First-principles data

| Crystal | Symmetry | Case | Method | Remark | Result |
|---|---|---|---|---|---|
| K2ZnF4 | I4/mmm | (100) surface, 10.2 Å film | HISS | doubtful: it includes the strain energy of another functional's geometry | γ_surf 0.38 J/m^2 |
| Sn₂InPd₃(100) surface | Cmcm | 12.2 Å thick | r²SCAN | - | E_vac − EF 4.53 eV |
| Ca3ZnMnO6 | R-3c | Li substituting for Zn, 1 in 4 | r²SCAN | not the ground state | lattice constant a 9.090 Å; cell parameter along the c axis 10.56 Å; doped-site bond distance d_avg, averaged over the 6 nearest neighbours 2.170 Å; per-atom volume change ΔV/V0 -0.564 % |
| Co₃Zr₂Si₄ | P2₁/c | - | GGA-PBEsol | - | electronic density of states near the Fermi level (within about 0.4 eV) 0.557 states/eV per atom |
| Cs₂Ge₃Te₅(010) surface | C2/m | 8.7 Å thick | GGA-PBEsol | - | electron affinity 4.17 eV |
| Sn₃Pt₂(101̄1) surface | R3̄c | 8.3 Å thick | HSE | - | calculated energy gap 0.00 eV |
| Al₂AgAu₂Ca(112̄0) surface | P3̄m1 | 8.9 Å thick | HSE | - | electronic density of states near the Fermi level (within about 0.2 eV) 0.345 states/eV per atom |
| NbTa₂N₃ | P6₃/mmc | neutral boron in an interstitial position (Bᵢ), 48-atom host supercell | SCAN | - | electronic density of states near the Fermi level (within about 0.4 eV) 0.288 states/eV per atom |
| Pt₈SrBaB₂ | P6/mmm | neutral platinum antisite on the boron site (Pt_B), 36-atom host supercell, chemical potentials taken from the elemental phases | r2SCAN+D3(BJ) | doubtful: it includes the strain energy of another functional's geometry | defect formation energy 3.00 eV |
| Zn₄HgSeTe₄(010) surface | Cm | 8.6 Å thick | HSE | - | electron affinity 3.45 eV |
| V₂Bi₄O₁₁ | P1̄ | molybdenum on the vanadium site (Mo_V), 1 in every 4 substituted | r²SCAN | - | calculated widest band gap in the vicinity of the Fermi level 1.911 eV; calculated energy gap between occupied and unoccupied states 0.422 eV |
| Co₅TaTi₄(101) surface | P4/mmm | 11.4 Å thick | r²SCAN | - | γ_surf 2.82 J/m^2 |
| LaNiGe2 | Pnma | (010) surface, 10.5 Å film | GGA-PBEsol | - | γ_surf 1.22 J/m^2 |
| TlCaTeI | R3m | neutral calcium monovacancy (V_Ca), 28-atom host supercell | rVV10 | doubtful: the moment doesn't fit the electron count, so bands are partly filled on this k-mesh | net μ_spin per cell 0.989 Bohr magnetons; largest atomic spin magnetic moment 0.148 Bohr magnetons |
| rhombohedral HoOF | - | - | MS1 | - | magnetic moment per atom 1.33 Bohr magnetons per atom |
| CsVCl6 | C2/m | - | HSE | - | calculated energy gap 2.07 eV |
| Fe₃Si₄(010) surface | C2/m | 3.6 Å thick | HISS | doubtful: it includes the strain energy of another functional's geometry | γ_surf 1.28 J/m^2 |
| Al₆GaP₄As₃ | R3m | neutral hydrogen in an interstitial position (Hᵢ), 42-atom host supercell | r2SCAN+D4 | doubtful | net μ_spin per cell 0.125 Bohr magnetons; largest atomic spin magnetic moment 0.012 Bohr magnetons |
| CuPt₇ | Fm3̄m | rhodium on the copper site (Rh_Cu), 1 in every 4 substituted | GGA-PBEsol | doubtful | electronic density of states near the Fermi level (within about 0.4 eV) 1.295 states/eV per atom |
| Hg₆SSe₅ | C2 | antimony on the selenium site (Sb_Se) (site 2 of 3), 1 in every 15 substituted | DD-RSH-CAM | doubtful: a hybrid seldom loses a moment, so this one has probably kept a false state from its start | calculated widest band gap in the vicinity of the Fermi level 0.724 eV; calculated energy gap between occupied and unoccupied states 0.000 eV; net μ_spin per cell 0.000 Bohr magnetons; largest atomic spin magnetic moment 0.000 Bohr magnetons |
| B11 AgTi | - | bismuth on the titanium site (Bi_Ti), 1 in every 16 substituted | r2SCAN+SOC | - | electronic density of states near the Fermi level (within about 0.4 eV) 0.573 states/eV per atom |
| SnFeRuZr | F4̄3m | neutral tin monovacancy (V_Sn), 32-atom host supercell | PBEsol+DMFT | - | maximum long-time d-shell magnetic moment in the paramagnetic phase 0.913 Bohr magnetons; maximum equal-time d-shell moment 1.922 Bohr magnetons |
| Co₂Rh₃Ru | P3m1 | - | MACE-MPA-0 (machine-learned potential) | - | C44 93.67 GPa; Poisson's ratio (Voigt–Reuss–Hill average) 0.293; speed of sound (longitudinal, polycrystalline) 6.123 km/s; transverse acoustic velocity vT in polycrystalline form 3.316 km/s; θD from elastic constants 466.0 K |
| Zr₅Te₄ | I4/m | cadmium on the zirconium site (Cd_Zr) (12-fold site), 1 in every 15 substituted | DFT-LDA | - | electronic density of states near the Fermi level (within about 0.4 eV) 0.598 states/eV per atom |